Simulation summary

Calculations on Sn at the Σ11 (113)[1-10] symmetric tilt grain boundary in bcc Mo (one solute atom per 0.99 nm²) with r2SCAN meta-GGA (remark: this method missed its lab check) yield a solute segregation energy to the lowest-energy site from a substitutional site in bulk Mo (negative if bound) of -1.29 eV.